Simulation summary

Compound, Symmetry, Method, Result
PtAu3Ga2, Cmc21, DFT-r2SCAN, interband imaginary permittivity ε″ at 3 eV 11; interband imaginary permittivity ε″ at 5 eV 6.3
LaMgNiGa2, Imm2, DFT-r2SCAN, interband imaginary permittivity ε″ at 3 eV 12; interband imaginary permittivity ε″ at 5 eV 6.3
Sc5Ni4In, P4/mmm, DFT-r2SCAN, interband imaginary permittivity ε″ at 3 eV 14; interband imaginary permittivity ε″ at 5 eV 9.9
Ca2AgAl3, P63/mmc, DFT-r2SCAN, interband imaginary permittivity ε″ at 0.5 eV 80; interband imaginary permittivity ε″ at 0.75 eV 63; interband imaginary permittivity ε″ at 1 eV 51; interband imaginary permittivity ε″ at 1.25 eV 36; interband imaginary permittivity ε″ at 1.5 eV 23; interband imaginary permittivity ε″ at 2 eV 17
W2MoTe4S2, P3m1, r2SCAN+rVV10, interband imaginary permittivity ε″ at 3 eV 12; interband imaginary permittivity ε″ at 5 eV 14
La2NiCu3As4, P-4m2, DFT-r2SCAN, interband imaginary permittivity ε″ at 0.5 eV 49; interband imaginary permittivity ε″ at 0.75 eV 29; interband imaginary permittivity ε″ at 1 eV 17; interband imaginary permittivity ε″ at 1.25 eV 14; interband imaginary permittivity ε″ at 1.5 eV 18; interband imaginary permittivity ε″ at 2 eV 20
BaRh2P4, I4/mmm, DFT-r2SCAN, interband imaginary permittivity ε″ at 0.5 eV 63; interband imaginary permittivity ε″ at 0.75 eV 20; interband imaginary permittivity ε″ at 1 eV 14; interband imaginary permittivity ε″ at 1.25 eV 11; interband imaginary permittivity ε″ at 1.5 eV 10; interband imaginary permittivity ε″ at 2 eV 12
TiPdCuSn, F-43m, DFT-r2SCAN, interband imaginary permittivity ε″ at 0.5 eV 4.5; interband imaginary permittivity ε″ at 0.75 eV 23; interband imaginary permittivity ε″ at 1 eV 20; interband imaginary permittivity ε″ at 1.25 eV 18; interband imaginary permittivity ε″ at 1.5 eV 21; interband imaginary permittivity ε″ at 2 eV 14